{"formula": "low cristobalite (silicon dioxide)", "xc": "r2SCAN meta-GGA", "density [g/cm³]": 2.31, "energy above competing phases [meV/atom]": 7, "cohesive energy [eV/atom]": 6.46, "experiment": "density = 2.26 g/cm³ (cristobalite, X-ray density, phase in fly ash sintered at 1200 C, X-ray diffraction), cohesive energy = 1855.3 kJ/mol (α-cristobalite, 298 K, enthalpy of atomisation from thermochemical data)"}
{"formula": "Be₂Ti₄O", "sg": "No. 227", "xc": "r2SCAN meta-GGA", "volume [Å³/atom]": 12.4}
{"formula": "TaGaZn₂N₄", "sg": "No. 121", "xc": "DD-RSH-CAM with spin-orbit coupling", "calculated excess of the least direct gap over the band gap by DD-RSH-CAM [eV]": 0.15}
{"formula": "B1 LiF(100)/tetragonal BaO₂(001) heterointerface, fit 2", "xc": "r²SCAN+rVV10 with HSE06 band edges", "valence offset (film less substrate) [eV]": -4.34, "conduction offset (film less substrate) [eV]": 3.65}
{"formula": "cubic ScAl₃(100) on top of tetragonal ZnF₂(110)", "xc": "r²SCAN+rVV10 with HSE06 band edges", "remark": "this method failed a lab check: a barrier's change between two metals on one substrate", "electron barrier [eV]": 1.18, "hole barrier [eV]": 4.97}
{"formula": "tetragonal ZnF₂(100)/monoclinic NiWO₄(010) heterointerface", "xc": "r²SCAN+rVV10 with HSE06 band edges", "valence offset (film less substrate) [eV]": -2.66, "conduction offset (film less substrate) [eV]": -0.395}
{"formula": "perovskite-type YRh3B", "sg": "Pm-3m", "xc": "r2SCAN meta-GGA", "bulk modulus [GPa]": 193}
{"formula": "P41212 SiO2(100) on Pbam PbZrO3(100)", "xc": "r²SCAN+rVV10 with HSE06 band edges", "valence offset (film less substrate) [eV]": -3.80, "conduction offset (film less substrate) [eV]": 0.224}
{"formula": "bilayer with Mo₀.₇₅W₀.₂₅Se₂ on top of MoSSe", "xc": "r²SCAN+rVV10 with HSE06 band edges", "electron barrier from the lower sheet into the upper [eV]": -0.0901}
{"formula": "tetragonal Zr₂Si(101) on top of hexagonal ZnO(10-10)", "xc": "r²SCAN+rVV10", "shortest distance across [Å]": 2.04, "interface dipole [eV]": -1.07}
{"formula": "4H-SiC/amorphous La₀.₆Al₀.₄O₁.₂₉N₀.₁₄ interface", "xc": "r²SCAN with hybrid band edges", "remark": "a learned potential made the glass; this method failed a lab check: barrier for electrons", "electron barrier [eV]": 0.584}
{"formula": "Hf₂CdCaO₆", "sg": "No. 148", "case": "partner: Ru(0001)", "xc": "r²SCAN with HSE06's edges", "Schottky barrier for electrons against Ru(0001) by r2SCAN with HSE06's edges [eV]": 3.04, "Schottky barrier for holes against Ru(0001) by r2SCAN with HSE06's edges [eV]": 2.14}
{"formula": "Tl(0001)–ML MoTe₂ interface", "xc": "r²SCAN+rVV10 with HSE06 band edges", "remark": "this method failed a lab check: a barrier's change between two contacts, against spectra", "electron barrier [eV]": 0.404, "hole barrier [eV]": 0.972}
{"formula": "orthorhombic CaTiO₃(100)/cubic Y₂O₃(110) heterointerface", "xc": "r²SCAN+rVV10 with HSE06 band edges", "valence offset (film less substrate) [eV]": -1.02, "conduction offset (film less substrate) [eV]": -2.78}
{"formula": "Al₃InN₄", "sg": "No. 31", "xc": "r²SCAN+rVV10", "energy of formation [eV/atom]": -1.28}
{"formula": "tetragonal BiOF(001) on top of tetragonal WO₃(001)", "xc": "r²SCAN+rVV10", "work of separation [J/m²]": 0.296, "shortest distance across [Å]": 2.67, "interface dipole [eV]": 0.155}
{"formula": "TiAl/ZnTe(110) interface", "xc": "r²SCAN with HSE06 band edges", "remark": "this method failed a lab check: a barrier's change between two contacts on one III–V crystal; this method failed a lab check: a barrier's change between two nitrides or other such compounds on Si or Ge", "electron barrier [eV]": 1.10, "hole barrier [eV]": 0.864}
{"formula": "TiSi₂(010) (Cmcm) on top of cubic SrTiO₃(100)", "xc": "r²SCAN+rVV10", "remark": "this method failed a lab check: work of separation", "work of separation [J/m²]": 1.86}
{"formula": "hexagonal LaZn₅(10-10) on top of cubic Ge(110)", "xc": "r²SCAN+rVV10 with HSE06 band edges", "remark": "this method failed a lab check: a barrier's change between two metals on one substrate", "electron barrier [eV]": 0.665, "hole barrier [eV]": 0.00590}
{"formula": "tetragonal MgF₂(110)/hexagonal CdS(10-10) heterointerface", "xc": "r²SCAN+rVV10 with HSE06 band edges", "valence offset (film less substrate) [eV]": -4.11, "conduction offset (film less substrate) [eV]": 3.33}
{"formula": "orthorhombic MgSiN₂(010)/rhombohedral Ga₂O₃(01-12) heterointerface", "xc": "r²SCAN+rVV10 with HSE06 band edges", "valence offset (film less substrate) [eV]": 0.895, "conduction offset (film less substrate) [eV]": 1.85}
{"formula": "monoclinic HfO₂(11-1)/monoclinic ZrO₂(11-1) heterointerface", "xc": "r²SCAN+rVV10 with HSE06 band edges", "valence offset (film less substrate) [eV]": 0.0312, "conduction offset (film less substrate) [eV]": 0.495}
{"formula": "orthorhombic InBr(010)/matlockite-type BaHBr(001) heterointerface", "xc": "r²SCAN+rVV10 with HSE06 band edges", "valence offset (film less substrate) [eV]": 1.53, "conduction offset (film less substrate) [eV]": -1.24}
{"formula": "body-centered cubic Ta(110) on top of cubic CdF₂(111)", "xc": "r²SCAN+rVV10", "remark": "this method failed a lab check: work of separation", "work of separation [J/m²]": 2.28}
{"formula": "MoSTe on MoTeS", "xc": "HSE06 with r²SCAN's spin-orbit shift", "remark": "unreliable, as it has next to no gap", "calculated lower sheet's gap [eV]": 1.49, "calculated upper sheet's gap [eV]": 1.49}
{"formula": "IrOsEr", "sg": "No. 74", "case": "(100)-oriented surface", "xc": "r2SCAN meta-GGA", "surface energy [J/m2]": 2.36}
{"formula": "P6/mmm LaZn5(11-21) on F-43m BeS(100)", "xc": "r²SCAN+rVV10 with HSE06 band edges", "remark": "this method failed a lab check: a barrier's change between two metals on one substrate", "electron barrier [eV]": 1.76, "hole barrier [eV]": 2.32}
{"formula": "monoclinic HfO₂(11-1)/monoclinic La₂SiO₅(010) heterointerface", "xc": "r²SCAN+rVV10 with HSE06 band edges", "valence offset (film less substrate) [eV]": 0.181, "conduction offset (film less substrate) [eV]": -0.396}
{"formula": "hexagonal BeO(10-10)/tetragonal Si₃Ge(210) [diamond structure (310)] heterointerface", "xc": "r²SCAN+rVV10 with HSE06 band edges", "valence offset (film less substrate) [eV]": -3.77, "conduction offset (film less substrate) [eV]": 5.00}
{"formula": "trigonal Ti₃O(0001) on top of cubic GaSb(111)A", "xc": "r²SCAN+rVV10 with HSE06 band edges", "remark": "this method failed a lab check: a barrier's change between two metals on one substrate", "electron barrier [eV]": 0.370, "hole barrier [eV]": 0.244}
{"formula": "rhombohedral KBrO₃(11-20)/orthorhombic K₂PtS₂(011) heterointerface", "xc": "r²SCAN+rVV10 with HSE06 band edges", "valence offset (film less substrate) [eV]": -3.84, "conduction offset (film less substrate) [eV]": -1.46}
{"formula": "ZrSiSe–ML InSe interface", "xc": "r²SCAN+rVV10 with HSE06 band edges", "remark": "this method failed a lab check: a barrier's change between two contacts, against spectra", "electron barrier [eV]": 0.812, "hole barrier [eV]": 1.60}